Computed values

[DFT-r2SCAN] Cu3AlS4 (space group I-42m), (211) surface: surface energy = 0.7 J/m2
[DFT-r2SCAN] Ca₄Al₆O₁₂Te (321) surface (space group I4̄3m) (remark: may be polar): surface energy = 1.4 J/m2
[DFT-r2SCAN] antiperovskite Sr₃BiN (110) surface (remark: may be polar): surface energy = 1.3 J/m2
[DFT-PBEsol] La2Ni (space group Pnma), (010) surface, no spin: surface energy = 0.8 J/m2